- an interstitial O2 molecule in amorphous In-Ga-Zn oxide (In:Ga:Zn = 5:1:6), at a site beside a void where it rests at charge 0 as a triplet O2 molecule, with O bonded to Zn at 2.33 Å, and O bonded to In at 2.56 Å, Fermi level at the conduction band minimum, against O2 gas: HSE06 (relaxed in HSE06) (remark: a learned potential made the glass; not checked against measurements, and a related check on crystals missed; without dispersion; one site in one model) E$_{form}$, charge state 0 1.50 eV
- Ru(0001) with 1 ML of H in fcc hollow sites, reaction aniline → C6H6N* + H* (by C-H scission), in-plane cell area 1.01 nm², pressure of the gas 10 Pa: transition-state theory on r²SCAN+rVV10 (remark: this method missed its lab check on sticking probabilities; with estimated vibrations) base-10 logarithm of the Arrhenius A factor for reaction from the adsorbed precursor state in s⁻¹ at 250 °C 12.6, log10 of the rate constant from the adsorbed state in s⁻¹ at 250 °C -7.4
- sapphire (Al$_2$O$_3$), fluorine atom occupying an oxygen lattice site (FO), -1 charge state, F relaxes to an interstitial-like position next to the vacated site: r²SCAN distance r(F–Al) to the nearest Al (counting atoms neighbouring F or its initial position) 1.74 angstrom, stretching constant k(F–Al) for the nearest Al among atoms neighboring F or its starting site 14.1 eV/Å², interatomic distance from F to its 2nd nearest Al among the neighbours of F and of its original site 1.91 angstrom, F–Al stretching force constant for the 2nd nearest Al atom among the neighbors of F and of its initial site 3.2 eV/Å², distance r(F–O) to the nearest O (counting atoms neighbouring F or its initial position) 2.22 angstrom, stretching constant k(F–O) for the nearest O among atoms neighboring F or its starting site 8.2 eV/Å²
- CsCl-type LuAu, r2SCAN-relaxed structure: HSE06 Sharvin conductance per unit area through the (001) plane 0.616 ×10¹⁵ S/m², Sharvin conductance per unit area through the (110) plane 0.703 ×10¹⁵ S/m², Sharvin conductance per unit area through the (111) plane 0.753 ×10¹⁵ S/m²
- 3C-SiC (F-43m) with Te on 1.56% of the Si sites (7.6×10²⁰ cm⁻³), periodic array of neutral dopants, at the undoped r2SCAN lattice, no spin-orbit coupling: r²SCAN (remark: not checked against measurements) Fermi level position above the CBM (pristine host, same electron density, compensating jellium) 0.644 eV
- an isolated pair of neutral As and Sb atoms, lowest electronic state found, relative to the separate atoms: scalar-relativistic ωB97M-V (remark: not checked against measurements) energy relative to the separated atoms at R = 0.7 Å 821.2 eV, energy relative to the separated atoms at R = 0.8 Å 501.9 eV, energy relative to the separated atoms at R = 0.9 Å 306.3 eV, energy relative to the separated atoms at R = 1 Å 189.8 eV, energy relative to the separated atoms at R = 1.1 Å 120.4 eV, energy relative to the separated atoms at R = 1.2 Å 77.73 eV
- hydrogenated amorphous silicon carbide (a-SiC:H, 42 at.% H, Si$_{40}$C$_{44}$H$_{60}$ cell), reaction Si-CH3 + HF → Si-F + CH4 of one molecule with one Si-CH3 bond, at one 1.88 Å bond picked for a low transition state, with the attacked Si bonded to 2 C and 2 Si, and the leaving C to 3 H and 1 Si at angles of 108°, 109° and 114° to the bond: r²SCAN on r²SCAN+rVV10 geometries (remark: not checked against measurements; the glass is a bond-switching model) energy of the pre-reaction complex relative to the gas-phase molecule and the bare glass -0.09 eV
- amorphous In-Ga-Zn oxide (In:Ga:Zn = 2:1:1), O atom (bonded to 1 In, 1 Ga and 2 Zn at 1.92 to 2.11 Å), defect-free, quenched sample 1: LAK on r²SCAN geometries (remark: such values missed their lab check; a learned potential made the glass) NQCC C_Q for ¹⁷O 2.68 MHz